BaCaPtAs2 in C2/m
functional: r²SCAN
density: 6.75 g cm⁻³
energy relative to competing phases: 29 meV per atom
energy of cohesion: 4.29 eV per atom

InAlSe2S in Cc
functional: r2SCAN+rVV10
V/N: 25.9 Å³/atom

Sb4As2Te3 in P3m1
functional: r2SCAN+rVV10
energy relative to competing phases: 59 meV per atom
energy of cohesion: 2.77 eV per atom

Ba3Cu2O5 in Immm
functional: r²SCAN
formation enthalpy: -2.03 eV per atom

ScCrO3 in Pnma
functional: r²SCAN
magnetic moment: 0.00 μ_B/atom

NbFe2AlC2 in P6_3/mmc, double counting: fixed, bands: pbesol, kelvin: 600
functional: PBEsol+DMFT at 600 K with a fixed double counting, paramagnetic
DMFT-calculated electronic gap of the paramagnet: 0.0 eV
DMFT mass renormalization: 1.26
DMFT electronic specific heat coefficient per formula unit: 10.7 mJ/(mol K²)
maximum persistent local magnetic moment along one axis in the paramagnetic state (DMFT): 0.17 μ_B
maximum instantaneous local moment along a single axis (DMFT): 1.68 μ_B

Sr2VO4F in C2/m
functional: r²SCAN
V/N: 15.2 Å³/atom

Fe2Re4O16(S2)·12H2O in P-1
functional: r2SCAN+rVV10
magnetic moment: 0.00 μ_B/atom

Sr7Fe2Al2Ti4As2O17 in I4/mmm
functional: r²SCAN
maximum local moment m_max: 2.85 μ_B
μ0M: 0.00 T
spin polarization ratio at the Fermi energy (absolute value): 0.00 %
lowest energy among non-FM spin configurations, referenced to FM: -242 meV per magnetic atom

ordered In0.6Al0.4N in Pna2_1
functional: r²SCAN
density: 5.70 g cm⁻³
energy relative to competing phases: 569 meV per atom
energy of cohesion: 3.98 eV per atom

BiGaTiS5 in P212121
functional: r2SCAN+rVV10
V/N: 21.7 Å³/atom

La3MoS6 in P2_1/m
functional: r2SCAN+rVV10
formation enthalpy: -2.08 eV per atom

TiIn in P4/mmm
functional: r²SCAN
maximum local moment m_max: 1.07 μ_B
μ0M: 0.00 T
spin polarization ratio at the Fermi energy (absolute value): 0.00 %
lowest energy among non-FM spin configurations, referenced to FM: -17.2 meV per magnetic atom

Co5SiP2 in P4/nmm
functional: r2SCAN+rVV10
formation enthalpy: -0.42 eV per atom

BaCoTe3 in P2_1/c
functional: r²SCAN
remark: the magnetic order is undecided
maximum local moment m_max: 1.39 μ_B
μ0M: 0.07 T
spin polarization ratio at the Fermi energy (absolute value): 97 %
lowest energy among non-FM spin configurations, referenced to FM: 0.0 meV per magnetic atom

BaYZrPdAu in Pmmn
functional: r²SCAN
formation enthalpy: -0.64 eV per atom

Li8PtS6 in R-3
functional: r²SCAN
formation enthalpy: -1.20 eV per atom

NbVS3 in P-1
functional: r2SCAN+rVV10
maximum local moment m_max: 1.77 μ_B
μ0M: 0.00 T
spin polarization ratio at the Fermi energy (absolute value): 0.00 %

SmAlSF4 in C2/m
functional: r2SCAN+rVV10
formation enthalpy: -3.63 eV per atom

LaMgTiN3 in Cmcm
functional: r²SCAN
V/N: 12.8 Å³/atom

NaAuHfO3 in C2/c
functional: r²SCAN
formation enthalpy: -2.34 eV per atom

TiNbMn2Ge2 in P-62m
functional: r²SCAN
magnetic moment: 0.94 μ_B/atom

CuFeIn2O5 in P-6m2
functional: r2SCAN+U
formation enthalpy: -1.64 eV per atom

NaMg5Ni2O8 in R-3m
functional: r2SCAN+U
shear modulus μ: 93 GPa
Young's modulus E: 234 GPa

Ti4Mn4Al in I4mm
functional: r²SCAN
maximum local moment m_max: 3.11 μ_B
μ0M: 0.00 T
spin polarization ratio at the Fermi energy (absolute value): 0.00 %
lowest energy among non-FM spin configurations, referenced to FM: -8 meV per magnetic atom

SmBiMoO5 in P-1
functional: r2SCAN+rVV10
density: 7.45 g cm⁻³
energy relative to competing phases: 126 meV per atom
total DOS at the Fermi energy: 0.05 per eV per atom

Cu2VO5 in P-1
functional: r²SCAN
V/N: 11.9 Å³/atom

La2O2Se in I4/mmm
functional: DD-RSH-CAM with spin-orbit coupling
computed excess of the smallest direct bandgap over the fundamental bandgap at the DD-RSH-CAM level: 0.12 eV

Li19Sc4RhGa8 in F-43m
functional: r²SCAN
density: 3.14 g cm⁻³
energy relative to competing phases: 55 meV per atom
energy of cohesion: 2.61 eV per atom
total DOS at the Fermi energy: 0.58 per eV per atom

Na4CdO3 in Cc
functional: r2SCAN+rVV10
density: 3.36 g cm⁻³
energy relative to competing phases: 39 meV per atom
energy of cohesion: 3.15 eV per atom

C in Fd-3m
functional: r²SCAN
shear modulus μ: 548 GPa
Young's modulus E: 1171 GPa
observed: shear modulus 530.6 GPa (diamond, 300 K), Young's modulus 1000 GPa (diamond, 298 K)

Zn3VO5 in I4_1/a
functional: r2SCAN+U
density: 5.33 g cm⁻³
energy relative to competing phases: 88 meV per atom